Simulation summary

At the r2SCAN level, Y2VRu5Si2 in P4/mbm, #127 shows a reflectance (450 nm) of 53 %, a reflectance (550 nm) of 55 %, a reflectance (633 nm) of 54 % and a reflectance (650 nm) of 54 %.

At the r2SCAN level, Y2Pd4ZnGe3 in P-4m2, #115 shows a reflectance (450 nm) of 40 %, a reflectance (550 nm) of 53 %, a reflectance (633 nm) of 55 % and a reflectance (650 nm) of 55 %.

According to r2SCAN, Yb2PdGe6 in Amm2, #38 has a reflectance (450 nm) of 53 %, a reflectance (550 nm) of 59 %, a reflectance (633 nm) of 61 % and a reflectance (650 nm) of 62 %.

At the r2SCAN level, Ca2Ni3CuSb4 in P-4m2 shows a reflectance (450 nm) of 41 %, a reflectance (550 nm) of 29 %, a reflectance (633 nm) of 38 % and a reflectance (650 nm) of 41 %.

According to r2SCAN, BaScCo4P4 in P4/mmm, #123 has a reflectance (450 nm) of 38 %, a reflectance (550 nm) of 40 %, a reflectance (633 nm) of 41 % and a reflectance (650 nm) of 43 %.

At the r2SCAN level, YMg4Ag2 in Cmmm shows a reflectance (450 nm) of 69 %, a reflectance (550 nm) of 69 %, a reflectance (633 nm) of 68 % and a reflectance (650 nm) of 69 %.

At the r2SCAN level, Y3Rh9Si2Bi3 in P-62m, #189 shows a reflectance (450 nm) of 48 %, a reflectance (550 nm) of 53 %, a reflectance (633 nm) of 56 % and a reflectance (650 nm) of 57 %.

At the r2SCAN level, YMg2In in P4/mmm shows a reflectance (450 nm) of 56 %, a reflectance (550 nm) of 54 %, a reflectance (633 nm) of 52 % and a reflectance (650 nm) of 53 %.

At the r2SCAN level, ScSi2 (scandium disilicide) in Cmcm, #63 shows a reflectance (450 nm) of 47 %, a reflectance (550 nm) of 52 %, a reflectance (633 nm) of 55 % and a reflectance (650 nm) of 56 %.

At the r2SCAN+rVV10 level, ordered TiTe0.5S1.5 in Pm, #6 shows a reflectance (450 nm) of 34 %, a reflectance (550 nm) of 37 %, a reflectance (633 nm) of 40 % and a reflectance (650 nm) of 42 %.

At the r2SCAN level, Ca6Au5As in Immm shows a reflectance (450 nm) of 44 %, a reflectance (550 nm) of 55 %, a reflectance (633 nm) of 54 % and a reflectance (650 nm) of 56 %.

At the r2SCAN level, ScCoIr2B in P4/mmm, #123 shows a reflectance (450 nm) of 54 %, a reflectance (550 nm) of 50 %, a reflectance (633 nm) of 45 % and a reflectance (650 nm) of 45 %.

According to r2SCAN, La3YMg4 in P4/mmm, #123 has a reflectance (450 nm) of 58 %, a reflectance (550 nm) of 56 %, a reflectance (633 nm) of 64 % and a reflectance (650 nm) of 64 %.

According to r2SCAN, ScAg8 in I4/mmm, #139 has a reflectance (450 nm) of 66 %, a reflectance (550 nm) of 48 %, a reflectance (633 nm) of 66 % and a reflectance (650 nm) of 69 %.

According to r2SCAN, YAu4Sn in P6/mmm, #191 has a reflectance (450 nm) of 67 %, a reflectance (550 nm) of 72 %, a reflectance (633 nm) of 75 % and a reflectance (650 nm) of 75 %.

According to r2SCAN, BaPd2GaSb in P4/nmm has a reflectance (450 nm) of 38 %, a reflectance (550 nm) of 50 %, a reflectance (633 nm) of 63 % and a reflectance (650 nm) of 64 %.

At the r2SCAN level, Sr3Al2ZrO9 in P-3m1, #164 shows a reflectance (450 nm) of 5 %, a reflectance (550 nm) of 3 %, a reflectance (633 nm) of 2 % and a reflectance (650 nm) of 2 %.

At the r2SCAN level, Mg2ZnAl9 in P4/mmm, #123 shows a reflectance (450 nm) of 89 %, a reflectance (550 nm) of 88 %, a reflectance (633 nm) of 85 % and a reflectance (650 nm) of 83 %.

At the r2SCAN+rVV10 level, PtSnBi3 in C2/m, #12 shows a reflectance (450 nm) of 66 %, a reflectance (550 nm) of 67 %, a reflectance (633 nm) of 67 % and a reflectance (650 nm) of 66 %.

At the r2SCAN level, YCuPb in P6_3mc, #186 shows a reflectance (450 nm) of 50 %, a reflectance (550 nm) of 57 %, a reflectance (633 nm) of 60 % and a reflectance (650 nm) of 59 %.

At the r2SCAN level, Sr3Pt4Ga2 in C2/m, #12 shows a reflectance (450 nm) of 49 %, a reflectance (550 nm) of 49 %, a reflectance (633 nm) of 50 % and a reflectance (650 nm) of 49 %.

At the r2SCAN level, LaPd9Au3 in C2/m shows a reflectance (450 nm) of 53 %, a reflectance (550 nm) of 56 %, a reflectance (633 nm) of 57 % and a reflectance (650 nm) of 57 %.

According to r2SCAN, ZrAgZn in P6_3/mmc, #194 has a reflectance (450 nm) of 62 %, a reflectance (550 nm) of 65 %, a reflectance (633 nm) of 68 % and a reflectance (650 nm) of 67 %.

According to r2SCAN, TiNbCP in P63mc has a reflectance (450 nm) of 47 %, a reflectance (550 nm) of 49 %, a reflectance (633 nm) of 49 % and a reflectance (650 nm) of 50 %.

At the r2SCAN level, Ca2BN2 in I4/mmm, #139 shows a reflectance (450 nm) of 12 %, a reflectance (550 nm) of 34 %, a reflectance (633 nm) of 29 % and a reflectance (650 nm) of 29 %.

At the r2SCAN level, BaSrPd3P3 in Immm, #71 shows a reflectance (450 nm) of 36 %, a reflectance (550 nm) of 35 %, a reflectance (633 nm) of 38 % and a reflectance (650 nm) of 40 %.

At the r2SCAN level, Hf2SnC in R3m shows a reflectance (450 nm) of 49 %, a reflectance (550 nm) of 44 %, a reflectance (633 nm) of 47 % and a reflectance (650 nm) of 47 %.

According to r2SCAN, LaPt2Ge in Pnma, #62 has a reflectance (450 nm) of 48 %, a reflectance (550 nm) of 55 %, a reflectance (633 nm) of 54 % and a reflectance (650 nm) of 54 %.

At the r2SCAN level, Hf3NiAl3Si2 in P-62m, #189 shows a reflectance (450 nm) of 51 %, a reflectance (550 nm) of 54 %, a reflectance (633 nm) of 53 % and a reflectance (650 nm) of 53 %.

At the r2SCAN level, cubic Laves phase LuCo2 in Fd-3m shows a reflectance (450 nm) of 58 %, a reflectance (550 nm) of 60 %, a reflectance (633 nm) of 57 % and a reflectance (650 nm) of 57 %.

At the r2SCAN level, Pd8SiAs2 in C2/m, #12 shows a reflectance (450 nm) of 49 %, a reflectance (550 nm) of 55 %, a reflectance (633 nm) of 58 % and a reflectance (650 nm) of 58 %.

According to r2SCAN, Hf5Ge2Si2 in Cmce has a reflectance (450 nm) of 45 %, a reflectance (550 nm) of 47 %, a reflectance (633 nm) of 48 % and a reflectance (650 nm) of 49 %.